Simulation summary

Compound & Space group & System & Method & Theoretical min. direct gap [eV] \\
\hline
cubic TaRuAs & F$\bar{4}$3m & on the lattice of VRuAs & PBEsol & 1.807 \\